First-principles data

| crystal | space group | case | theory | remark | result |
|---|---|---|---|---|---|
| Ti$_2$GaC MAX phase | P6$_3$/mmc | platinum on the titanium site, 1 of 16 replaced | r2SCAN+SOC | doubtful: it includes the strain energy of another functional's geometry | substitution energy 2.3 eV |
| AgCu$_3$ | Imma | (110) surface plane, d$_{slab}$ = 7.9 Å | HSE | - | electronic density of states near the Fermi level (within about 0.2 eV) 0.237 states/eV per atom |
| Mg$_2$LaSi$_2$ | P4/mmm | neutral silicon self-interstitial, 40-atom cell, chemical potentials of the pure elements | MACE-MPA-0 (machine-learned potential) | - | formation energy 2.2 eV |
| Ac2NOCl | P3m1 | neutral N interstitial, 30-atom cell, from the pure elements | GAM | doubtful: it includes the strain energy of another functional's geometry | formation energy 1.8 eV |